DFT results

We ran r2SCAN on LaTaN3 (space group Cm) and found that its elastic stiffness C11 is 195 GPa, its elastic stiffness C12 is 143 GPa, its elastic stiffness C13 is 36.9 GPa, its elastic stiffness C22 is 350 GPa, its elastic stiffness C23 is 155 GPa and its elastic stiffness C33 is 218 GPa.
We ran r2SCAN on SrGe(PO4)2 (space group C2/c) and found that its √⟨u_a²⟩ of Sr at 298 K is 0.086 Å, its √⟨u_b²⟩ of Sr at 298 K is 0.101 Å, its r.m.s. amplitude of thermal vibration of Sr along the c-axis at T = 298 K is 0.097 Å, its √⟨u_a²⟩ of Ge at 298 K is 0.064 Å, its √⟨u_b²⟩ of Ge at 298 K is 0.058 Å and its r.m.s. amplitude of thermal vibration of Ge along the c-axis at T = 298 K is 0.062 Å.
When In2SiTe6 (space group C2/c) is calculated with HSE06 with spin–orbit coupling, the intrinsic thermopower at 600 K is -540 μV K⁻¹ and the intrinsic thermopower at 900 K is -364 μV K⁻¹.
We ran r2SCAN on N 1s in hexagonal Nb$_5$N$_6$ (space group P6$_3$/mcm, no. 193) (reference: TiN, in space group 225) and found that its electron binding energy with the Fermi level taken as zero is 397.20 eV, its XPS chemical shift is 0.03 eV, its initial-state core-level shift is 0.13 eV and its final-state contribution to the core-level shift is -0.09 eV.
When α-Y$_2$NCl$_3$ (at 300 K) is calculated with r2SCAN, the lattice thermal conductivity κ$_L$ is 1.7 W/(m·K), the isotope-pure lattice thermal conductivity (LTC) is 1.7 W/(m·K), the κ$_L$ at 100 nm grain size is 1.5 W/(m·K), the lattice heat diffusivity is 1.0 mm²/s, the isochoric heat capacity per unit volume is 1.69 MJ/(m³ K) and the heat-capacity-weighted anharmonic phonon linewidth as a percentage of frequency is 3.9.
We ran r2SCAN on hexagonal Sn$_3$Rh$_9$Ho$_3$Si$_2$ (space group P$\bar{6}$2m, no. 189) and found that its superconducting critical temperature T$_c$ at μ* = 0.10 without 4f magnetic moments is 0.00 K and its superconducting critical temperature T$_c$ at μ* = 0.16 without 4f magnetic moments is 0.00 K.
We ran r2SCAN with spin–orbit coupling on mobile electrons in ZnSiO$_3$ ilmenite and found that its Seebeck coefficient α for a doping density of 1e+18/cm³ at 300 K is -364 μV K⁻¹, its Seebeck coefficient α for a doping density of 1e+19/cm³ at 300 K is -178 μV K⁻¹ and its Seebeck coefficient α for a doping density of 1e+20/cm³ at 300 K is -52 μV K⁻¹.
When hole transport in tetragonal BeSO$_4$ (space group I$\bar{4}$, no. 82) is calculated with HSE06 with spin–orbit coupling (remark: The holes are so heavy that they may hop rather than move in bands, which the calculation assumes), the maximum power factor per unit relaxation time (PF/τ) at 300 K is 21 ×10¹⁰ W/(m K² s), the maximum power factor per unit relaxation time (PF/τ) at 600 K is 18 ×10¹⁰ W/(m K² s) and the maximum power factor per unit relaxation time (PF/τ) at 900 K is 17 ×10¹⁰ W/(m K² s).
When HfGeO4 (space group I41/amd) is calculated with r2SCAN, the Hf root mean square displacement (1D RMSD) at 298 K is 0.053 Å, the Ge root mean square displacement (1D RMSD) at 298 K is 0.055 Å and the O root mean square displacement (1D RMSD) at 298 K is 0.079 Å.
When tetragonal TiAlN$_2$ (space group P4/mmm, no. 123) is calculated with r2SCAN, the percent a-axis strain at 1% volumetric strain is 0.31 and the Δc/c (%) per 1% ΔV/V is 0.38.
We ran r2SCAN on hexagonal WGd$_3$O$_6$Cl$_3$ (space group P6$_3$/m, no. 176) and found that its r.m.s. amplitude of thermal vibration of Cl along the c-axis at T = 298 K is 0.089 Å and its rms displacement of Cl perpendicular to c at 298 K is 0.091 Å.
We ran r2SCAN on cubic AlRuFeV (space group F$\bar{4}$3m, no. 216) (at 300 K) and found that its frequency at which the normalised accumulated lattice thermal conductivity reaches 50% is 127 cm^-1 and its frequency at which the normalised accumulated lattice thermal conductivity reaches 90% is 271 cm^-1.